[rev-vdW-DF2] InGaZnO4 (amorphous, surface OH: 6.9 nm⁻²), band of the O-H stretch of OH bonded to Ga (the lower in wavenumber of 2 such; one mode per cell) at the reacting site after the step O-GaMe2* + H2O → O-GaMe(OH)* + CH4 (earlier: GaMe3 binds at O-H and loses Me as CH4), computational cell 1.2 nm² in area (remark: not checked against measurements; one small patch, and a learned potential made the glass; the product may have lower forms): IR intensity per cell with the field normal to the surface = 6.3 km/mol
[r2SCAN+rVV10] Si(100)-(2×1) surface made up of H–Si–Si–NH2 dimers with all NH2 groups on one side of the row, band of the bend of SiH bonded to three Si (6 modes per cell) at the reacting site after the step N-H* + HfCl4 → N-HfCl3* + HCl, computational cell 1.2 nm² in area (remark: not checked against measurements; the product may have lower forms): IR intensity per cell with the field normal to the surface = 4.8 km/mol
[rev-vdW-DF2] clean (0001) face of α-phase Al2O3, band of the symmetric N-C stretch of CH3 bonded to N (the lower in wavenumber of 2 such; one mode per cell) at the reacting site after the step SiMe2(NMe2)2 → SiMe2(NMe2)* + NMe2*, computational cell 1.4 nm² in area (remark: not checked against measurements; other bonds also changed, which the equation doesn't show; the product may have lower forms): IR intensity per cell with the field normal to the surface = 26 km/mol
[r2SCAN+rVV10] SiO2(101) (α-cristobalite, 4.9 single silanols/nm²), band of the B-O stretch of O bonded to B and Si (one mode per cell) at the reacting site after the step O-H* + BCl3 → O-BCl2* + HCl, computational cell 1.6 nm² in area (remark: not checked against measurements; the product may have lower forms): IR intensity per cell with the field normal to the surface = 400 km/mol